Computed values

Formula	Symmetry	System	Method	Remark	Result
SrZnC₂O₆	R3̄	-	DFT-HSE06	-	me* 0.88 m_0
TaAu5	C2/m	at 12 GPa	r2SCAN+SOC	-	mean atomic volume 16.4 Å3/atom
Sr₂IrRhN₂	Pmmm	-	DFT-r2SCAN	-	D_calc 7.466 g cm⁻³; avg. NN distance rNN 2.155 Å; unit-cell edge length a 3.745 Å; b lattice parameter 3.775 Å; cell parameter along the c axis 7.841 Å; mean bond length between the Rh site and its 2 nearest neighbours 1.888 Å
LaAu₅	F4̄3m	-	DFT-HSE06	-	formation enthalpy -0.51 eV atom⁻¹
Sr₄SbPBr₂	I4̄m2	at a pressure of 4 GPa	DFT-HSE06	-	theoretical bandgap 1.39 eV
PdPbF₆	R3̄	-	DFT-r2SCAN	-	static dielectric constant ε0 10.2
Nb10FeCo	I4/mmm	-	PBEsol+DMFT	-	max. long-lived d moment (PM state) 0.588 μ_B; highest instantaneous on-site magnetic moment of the d electrons 1.933 μ_B; m*/m_band 1.261
Zr2ZnGa	P4/mmm	on the lattice of Zr2ZnAl	optB88-vdW	-	theoretical bandgap 0.00 eV
ordered Cd₀.₇₅Hg₀.₂₅S₀.₅Te₀.₅	P3m1	+2% [0001] uniaxial strain, lateral dimensions fixed	AM05	-	theoretical bandgap 0.00 eV
ScRu₃B₂	P6/mmm	-	PET-OMat-S (machine-learned potential)	-	formation enthalpy -0.42 eV atom⁻¹
Ca4Sn2SeS7	Pm	-	MACE-MPA-0 (machine-learned potential)	-	formation enthalpy -1.37 eV atom⁻¹
Li₄CuNI₂	Immm	-	r2SCAN+D3(BJ)	doubtful: it includes the strain energy of another functional's geometry	formation enthalpy -0.93 eV atom⁻¹